* bare Co(0001), C atom (bonded to H and 2 C) of intact adsorbed aniline, coverage 1.19 per nm²: RPBE ΔSCF on r²SCAN+rVV10 geometries (remark: its lab check passed, but had no case like this) C 1s binding energy (referenced to the Fermi level, calibrated to one measured line) 284.73 eV
* fluorinated (-111) face of monoclinic-phase HfO2 carrying 18.3 fluorine atoms per square nanometer, C atom (bonded to 3 F and C; one of 2 alike) of intact adsorbed hexafluoroacetylacetone (enol), coverage 0.76 per nm²: PBEsol ΔSCF on r²SCAN+rVV10 geometries (remark: its lab check passed, but had no case like this; the surface is metastable, as it has a lower form; a bond of the surface opens) C 1s BE (vs. E_vac of the adsorbate-free surface, one-point calibration to experiment) 298.39 eV
* (OH + H)/Si(100)-(2×1) (one pair per dimer, all OH on one side of the row), C atom (bonded to H, O and 2 C) of intact adsorbed AlMe2(OiPr), coverage 0.85 per nm²: PBEsol ΔSCF on r²SCAN+rVV10 geometries (remark: its lab check passed, but had no case like this) C 1s BE (vs. E_vac of the adsorbate-free surface, one-point calibration to experiment) 290.45 eV
* gaseous benzaldehyde, C atom (bonded to 3 C), isolated molecule: r²SCAN ΔSCF on r²SCAN+rVV10 geometries C 1s BE (vs. E_vac, one-point calibration to experiment) 290.78 eV, C 1s binding energy shift relative to C bonded to 4 H in gas-phase CH4 -0.06 eV, C 1s initial-state shift vs. C bound to 4 H in CH4(g) 1.30 eV, core-hole screening part of the C 1s CLS relative to C coordinated to 4 H in an isolated CH4 molecule -1.36 eV
* pristine Rh(111), C atom (in C8H10O2Ru; bonded to 2 H, C and Ru; one of 2 alike) of the adsorbed product of the step Ru(dmbd)(CO)3 → Ru(dmbd)(CO)2* + CO* (dmbd = 2,3-dimethylbutadiene), coverage 1.01 per nm²: r²SCAN ΔSCF on r²SCAN+rVV10 geometries (remark: its lab check passed, but had no case like this; the product may have lower forms; a charge-transfer final state, so the main line may lie higher) C 1s binding energy (referenced to the Fermi level, calibrated to one measured line) 283.30 eV
* (101) face of alpha-cristobalite SiO2 carrying 4.9 hydroxyls per square nanometre as single silanols, C atom (in C6H17HfN2O; bonded to 3 H and C; one of 2 alike) of the adsorbed product of the step O-Hf(NEtMe)3* + H2O → O-Hf(NEtMe)2(OH)* + HNEtMe (earlier: Hf(NEtMe)4 binds at O-H and loses NEtMe as HNEtMe), coverage 0.61 per nm²: PBEsol ΔSCF on r²SCAN+rVV10 geometries (remark: its lab check passed, but had no case like this; the product may have lower forms) C 1s BE (vs. E_vac of the adsorbate-free surface, one-point calibration to experiment) 289.68 eV
* gaseous tetraisopropoxotitanium (Ti(OiPr)4), C atom (bonded to H, O and 2 C; one of 4 alike), isolated molecule: r²SCAN ΔSCF on r²SCAN+rVV10 geometries C 1s BE (vs. E_vac, one-point calibration to experiment) 291.73 eV, C 1s binding energy shift relative to C bonded to 4 H in gas-phase CH4 0.89 eV, C 1s initial-state shift vs. C bound to 4 H in CH4(g) 2.01 eV, core-hole screening part of the C 1s CLS relative to C coordinated to 4 H in an isolated CH4 molecule -1.12 eV
* RuAl(110) (clean surface), C atom (bonded to 3 H and C) of intact adsorbed HNEtMe, coverage 1.00 per nm²: RPBE ΔSCF on r²SCAN+rVV10 geometries (remark: its lab check passed, but had no case like this) C 1s binding energy (referenced to the Fermi level, calibrated to one measured line) 284.89 eV
* bare (010) surface of NiSi (space group Pnma, b < a and b < c), C atom (in C4F6, which has no bond to the surface; bonded to F and 2 C; one of 2 alike) of reacted octafluorocyclobutane (split into C4F6 (with no bond to the surface) and 2 × F (on Si)), coverage 0.89 per nm²: RPBE ΔSCF on r²SCAN+rVV10 geometries (remark: its lab check passed, but had no case like this; the thin slab distorts; the surface is metastable, as it has a lower form; other products may be lower; a charge-transfer final state, so the main line may lie higher) C 1s binding energy (referenced to the Fermi level, calibrated to one measured line) 287.32 eV
* bare Ru(0001), C atom (in C5O5W; bonded to O and W, and to Ru of the surface) of reacted W(CO)6 (split into C5O5W (on Ru) and CO (on Ru)), coverage 0.99 per nm²: RPBE ΔSCF on r²SCAN+rVV10 geometries (remark: its lab check passed, but had no case like this; other products may be lower) C 1s binding energy (referenced to the Fermi level, calibrated to one measured line) 285.18 eV
* gaseous diethyltellurium (TeEt2), C atom (bonded to 2 H, C and Te; one of 2 alike), isolated molecule: RPBE ΔSCF on r²SCAN+rVV10 geometries (remark: its lab check passed, but lacked some of these elements) C 1s BE (vs. E_vac, one-point calibration to experiment) 290.43 eV, C 1s binding energy shift relative to C bonded to 4 H in gas-phase CH4 -0.41 eV
* gaseous bis(pentamethylcyclopentadienyl)strontium (Sr(C5Me5)2), C atom (bonded to 3 C and Sr; one of 10 alike), isolated molecule: RPBE ΔSCF on r²SCAN+rVV10 geometries (remark: its lab check passed, but lacked some of these elements) C 1s BE (vs. E_vac, one-point calibration to experiment) 288.72 eV, C 1s binding energy shift relative to C bonded to 4 H in gas-phase CH4 -2.12 eV
* pristine W(110), C atom (in C8H13Pt; bonded to H and 2 C, and to 2 W of the surface; one of 2 alike) of reacted Pt(MeCp)Me3 (split into C8H13Pt (on W) and CH3 (on W)), coverage 0.88 per nm²: RPBE ΔSCF on r²SCAN+rVV10 geometries (remark: its lab check passed, but had no case like this; other products may be lower) C 1s binding energy (referenced to the Fermi level, calibrated to one measured line) 284.35 eV
* gaseous tetraisopropoxozirconium (Zr(OiPr)4), C atom (bonded to H, O and 2 C; one of 4 alike), isolated molecule: PBEsol ΔSCF on r²SCAN+rVV10 geometries (remark: its lab check passed, but lacked some of these elements) C 1s BE (vs. E_vac, one-point calibration to experiment) 291.76 eV, C 1s binding energy shift relative to C bonded to 4 H in gas-phase CH4 0.92 eV
* (111)-oriented bixbyite In2O3 with a bare surface, C atom (in C2H3O2; bonded to 3 H and C) of reacted acetic acid (split into C2H3O2 (on In) and H (on O)), coverage 0.56 per nm²: PBEsol ΔSCF on r²SCAN+rVV10 geometries (remark: other products may be lower) C 1s BE (vs. E_vac of the adsorbate-free surface, one-point calibration to experiment) 290.67 eV
* NiAl(110) (clean surface), C atom (in CO; bonded to O, and to Ni of the surface) of reacted W(CO)6 (split into C5O5W (on Al and Ni) and CO (on Ni)), coverage 1.08 per nm²: PBEsol ΔSCF on r²SCAN+rVV10 geometries (remark: its lab check passed, but had no case like this; other products may be lower) C 1s binding energy (referenced to the Fermi level, calibrated to one measured line) 286.17 eV